{"compound": "magnesiochromite (MgCr₂O₄)", "system": "uniaxial ε_[111] = -2.4%, ε⊥ = 0", "method": "PBEsol", "remark": "not the ground state", "CBM effective mass [m₀]": 0.97}
{"compound": "RbAsF6", "space_group": "R-3", "method": "r2SCAN", "CBM effective mass [m₀]": 0.86}
{"compound": "ordered In₀.₃₇₅Ga₀.₆₂₅N", "space_group": "Pm", "method": "PW91", "CBM effective mass [m₀]": 0.08}
{"compound": "Ba2SrTi3O9", "space_group": "Cmmm", "method": "GLLB-SC", "CBM effective mass [m₀]": 0.77}
{"compound": "beta-CdH₂O₂", "method": "LDA", "CBM effective mass [m₀]": 0.30}
{"compound": "cubic La₂O₃", "method": "PBE", "CBM effective mass [m₀]": 0.67}
{"compound": "potassium lanthanum hafnium oxide KLaHf₂O₆", "space_group": "Pmm2", "method": "PBEsol", "CBM effective mass [m₀]": 0.63}
{"compound": "Cd3Ga2SnO8", "space_group": "Cm", "system": "-1% biaxial strain in the (100) plane", "method": "PBE", "CBM effective mass [m₀]": 0.13}
{"compound": "Sc2Se2Te", "space_group": "R-3m", "method": "rev-vdW-DF2", "CBM effective mass [m₀]": 0.68}
{"compound": "K4PbI6", "space_group": "Pbam", "method": "PBEsol", "CBM effective mass [m₀]": 0.81}
{"compound": "SrGeO₃", "space_group": "R32", "method": "GLLB-SC", "CBM effective mass [m₀]": 0.42}
{"compound": "dolomite-type CaB₂SnO₆", "method": "PBE", "CBM effective mass [m₀]": 0.70}